Computed values

| Compound | Space group | System | Method | Remark | Result |
|---|---|---|---|---|---|
| trigonal PdPtTe2Se2 | P3m1, no. 156 | neutral platinum vacancy (VPt), 24-atom cell, chemical potentials of the pure elements | PBEsol | - | defect formation energy 1.82 eV |
| L12 AlCu3 | Pm-3m | (111) surface, 6.4 Å film | PBEsol | doubtful: it includes the strain energy of another functional's geometry | surface energy 1.82 J/m² |
| HgZnSSe | R3m | - | LDA | doubtful: the gap is so narrow that the bands may be inverted | mean electron mass 0.03 electron masses |
| triclinic GaAl3As4 | P1, no. 1 | neutral gallium vacancy (VGa), 32-atom supercell | PBEsol | - | mean outward shift of the defect site's first shell of neighbours -0.242 Å; largest shift of a host atom 0.267 Å |
| monoclinic W6Mo | C2/m, no. 12 | (110) slab, 8.6 Å thick film | revPBE | doubtful: it includes the strain energy of another functional's geometry | surface energy 3.51 J/m² |
| Al | Fm-3m | neutral O interstitial, 27-atom cell, from the pure elements | PBE+D3(BJ) | doubtful: it includes the strain energy of another functional's geometry | defect formation energy -3.62 eV |
| orthorhombic SnHfS3 | Pnma, no. 62 | (010) slab, 3.7 Å thick film | LDA | - | ionization potential 6.39 eV |
| rhombohedral RhCo | R-3m, no. 166 | (11-20) slab, 7.9 Å thick film | PET-OMat-S (machine-learned potential) | - | surface energy 2.26 J/m² |